Computed values

We ran r2SCAN on Y3Cu4Si2 (C2/m) and found that its L* value is 79, its CIELAB red-green coordinate a* is -3, its yellowness (b*) is 21 and its C* is 21. We ran r²SCAN+rVV10 on CH5NTeZn (Pbca) and found that its C44 is 3.1 GPa, its C55 is 10.2 GPa and its C66 is 5.1 GPa.